trigonal ZnSiN<sub>2</sub> (P3m1, trigonal), +3% biaxial strain in the (11-20) plane, other dimensions held by GGA-PBE -> average nearest-neighbor distance 1.811 angstrom, shortest Zn–neighbor distance in the first coordination shell 1.979 angstrom, longest center-to-vertex distance in the Zn coordination polyhedron 2.250 angstrom
orthorhombic GeTaCSn (Pmm2, orthorhombic), on the lattice of GePbCSn by GGA-PBE -> average nearest-neighbor distance 2.354 angstrom, mean bond length between the Ta site and its 2 nearest neighbours 2.204 angstrom
cubic KSnI<sub>3</sub> (Pm-3m, cubic), on the lattice of KGeI3 by r²SCAN -> average nearest-neighbor distance 3.200 angstrom, mean bond length between the Sn site and its 6 nearest neighbours 2.955 angstrom
Hf2TiGeO8 (Cm), +1% biaxial strain in the (001) plane, other dimensions held by r²SCAN -> average nearest-neighbor distance 1.905 angstrom, shortest O–neighbor distance in the first coordination shell 1.747 angstrom, longest center-to-vertex distance in the O coordination polyhedron 2.259 angstrom
ordered Mg<sub>0.5</sub>Cd<sub>0.5</sub>Cl<sub>2</sub>, two-dimensional structure, on the lattice of MgZnCl4 by GGA-PBEsol -> average nearest-neighbor distance 2.510 angstrom, out-of-plane distance between the outermost atoms 3.106 angstrom, mean bond length between the Cd site and its 6 nearest neighbours 2.594 angstrom
orthorhombic Nb<sub>3</sub>Ru<sub>2</sub>Al<sub>7</sub> (Fmmm, orthorhombic), -1.5% biaxial strain in the (100) plane, other dimensions held by r²SCAN -> average nearest-neighbor distance 2.690 angstrom, shortest Al–neighbor distance in the first coordination shell 2.696 angstrom, longest center-to-vertex distance in the Al coordination polyhedron 2.813 angstrom
TiSi2O6 (C222), +2.4% biaxial strain in the (100) plane, other dimensions held by LDA -> average nearest-neighbor distance 1.651 angstrom, shortest O–neighbor distance in the first coordination shell 1.624 angstrom, longest center-to-vertex distance in the O coordination polyhedron 1.813 angstrom
tetragonal ordered Sn<sub>0.25</sub>Si<sub>0.75</sub> (P-4m2, tetragonal), on the lattice of GeSi3 by GGA-PBE -> average nearest-neighbor distance 2.355 angstrom, mean bond length between the Sn site and its 4 nearest neighbours 2.486 angstrom
hexagonal Li<sub>2</sub>ZrMoO<sub>4</sub> (P-6m2, hexagonal), +3% biaxial strain in the (0001) plane, other dimensions held by GGA-PBEsol -> average nearest-neighbor distance 2.088 angstrom, shortest Zr–neighbor distance in the first coordination shell 2.222 angstrom, longest center-to-vertex distance in the Zr coordination polyhedron 2.222 angstrom
Ga5AlN6 (P31m), +4.5% biaxial strain in the (0001) plane, other dimensions held by GGA-PBEsol -> average nearest-neighbor distance 1.968 angstrom, shortest Al–neighbor distance in the first coordination shell 1.927 angstrom, longest center-to-vertex distance in the Al coordination polyhedron 1.959 angstrom
cubic KCdF<sub>3</sub> (Pm-3m, cubic), on the lattice of KMnF3 by GGA-PBEsol -> average nearest-neighbor distance 2.254 angstrom, mean bond length between the Cd site and its 6 nearest neighbours 2.082 angstrom
tetragonal NiAg (P4/mmm, tetragonal), on the lattice of NiCu by GGA-PBE -> average nearest-neighbor distance 2.506 angstrom, mean bond length between the Ag site and its 12 nearest neighbours 2.522 angstrom
rhombohedral ScYO<sub>3</sub> (R-3, rhombohedral), on the lattice of ScInO3 by LDA -> average nearest-neighbor distance 2.040 angstrom, mean bond length between the Y site and its 6 nearest neighbours 2.215 angstrom
orthorhombic ordered Zr<sub>0.5</sub>Ti<sub>0.5</sub>Si<sub>2</sub> (Amm2, orthorhombic), -3.6% biaxial strain in the (100) plane, other dimensions held by LDA -> average nearest-neighbor distance 2.474 angstrom, shortest Si–neighbor distance in the first coordination shell 2.372 angstrom, longest center-to-vertex distance in the Si coordination polyhedron 2.992 angstrom
cubic LuPdBi (F-43m, cubic), on the lattice of LuNiBi by r²SCAN -> average nearest-neighbor distance 2.754 angstrom, mean bond length between the Pd site and its 8 nearest neighbours 2.754 angstrom
monoclinic Bi<sub>4</sub>P<sub>3</sub>Cl<sub>3</sub> (C2/m, monoclinic), -2.25% biaxial strain in the (001) plane, other dimensions held by PBE+D3(BJ) -> average nearest-neighbor distance 2.737 angstrom, shortest P–neighbor distance in the first coordination shell 2.294 angstrom, longest center-to-vertex distance in the P coordination polyhedron 2.825 angstrom